MnSnNi6 [P4/mmm], 1 + 1 superlattice by PBEsol → density of states within about 0.4 eV of the Fermi level 1.041 states/eV per atom, spin polarisation near the Fermi level 10.17 %, largest spin moment on one atom 3.080 μB, magnetocrystalline anisotropy (positive for an easy axis) 0.026 meV/atom, magnetocrystalline anisotropy per volume (positive for an easy axis) 0.353 MJ/m³, orbital moment of the most magnetic element 0.018 μB
CoSnPb [P4/mbm], 1 + 1 superlattice by PBEsol → density of states within about 0.4 eV of the Fermi level 0.743 states/eV per atom
Hf4C3S [Cmmm] by PBEsol → density of states within about 0.4 eV of the Fermi level 0.250 states/eV per atom
orthorhombic Cu6TiIn [Pmm2, No. 25], m/n superlattice, m = 1, n = 1 by PBEsol → density of states within about 0.4 eV of the Fermi level 0.509 states/eV per atom